HSE06 run on B-Nb2O5 (C2/c, no. 15), Ru interstitial (remark: a lower state may be missing; a further charge may be stable; this method missed its lab check) finished: minimum stable charge state = 0.00 e
HSE06 on r²SCAN geometries run on amorphous Ga-Zn oxide (Ga:Zn = 1:5), Zn atom (bonded to 4 O at 1.93 to 2.05 Å) (the lower in coupling of 2 such), defect-free, quenched sample 2 (remark: such values missed their lab check; a learned potential made the glass) finished: ⁶⁷Zn quadrupolar coupling constant C_Q = 20.6 MHz